compound, symmetry, method, calculated band gap [eV]
ordered MgTe0.5S0.5, P3m1, GW (G0W0 from r2SCAN), 3.3
Hf3RhCu2, Cmmm, DFT (r2SCAN), 0.0
Mn3Co, Immm, DFT (r2SCAN), 0.0
SbOBr, C2/m, hybrid DFT (HSE06), 3.0
LiZnH3, P21/m, r2SCAN+rVV10, 3.8
MgRh4Ir, C2/m, DFT (r2SCAN), 0.0
SrSi, Pnma, DFT (r2SCAN), 0.0
NpMnCoP2, I-4m2, hybrid DFT (HSE06), 0.0